Compound & Symmetry & Case & Functional & Remark & ω_max(Γ) [cm⁻¹] \\
\hline
In4GeSb2Se & #121 & - & PBEsol+D3(BJ) & without LO-TO splitting & 235 \\
ditungsten nitride (W2N) & #194 & - & PET-OMAD-S (machine-learned potential) & without LO-TO splitting & 583 \\
Mg3BN3 & P4/mmm & at 16 GPa & PBEsol & without LO-TO splitting & 1823 \\
Zr2WSi6 & #21 & - & PET-OMat-S (machine-learned potential) & without LO-TO splitting & 386 \\
Rb2AuBr & #225 & - & vdW-DF3-opt2 & without LO-TO splitting & 81 \\
La3YO & #221 & at 0.5 GPa & LDA & without LO-TO splitting & 320 \\
PdGa2F6 & Fm-3m & - & r2SCAN & without LO-TO splitting & 596 \\
silicon(IV) chloride (SiCl4) & #121 & - & LDA & without LO-TO splitting & 592 \\